DFT results

GeSSe (P1) by PBE+D3(BJ) (remark: doubtful: it includes the strain energy of another functional's geometry) => energy relative to the I212121 order 0.886 meV/atom
monoclinic SnSSe (No. 5), C2-ordered by MACE-MPA-0 (machine-learned potential) => energy relative to the I212121 order -3.360 meV/atom
tetragonal ordered CdS0.5Se0.5 (No. 115), P-4m2 ordered phase, 33% dissimilar pairs by PBEsol+D3(BJ) (remark: doubtful: it includes the strain energy of another functional's geometry) => energy relative to the I212121 order 0.880 meV/atom